Calculated properties

r²SCAN+rVV10 predicts that a Sb atom (in Cl2Sb; bonded to 2 Cl, and to O of the surface) of the adsorbed product of the step O-H* + SbCl3 → O-SbCl2* + HCl on hydroxyl-covered (0001) face of alpha-Al$_{2}$O$_{3}$ bearing 15.3 bridged OH groups per square nanometre (θ = 0.73 nm⁻²) (remark: the product may have lower forms) has a min. Sb-Cl bond distance of 2.46 Å, a length of the longest antimony–chlorine bond of 2.47 Å, a Sb–O(surf) bond length of 1.95 Å and a perpendicular height above the outermost heavy atom of the adsorbate-free substrate of 1.8 Å.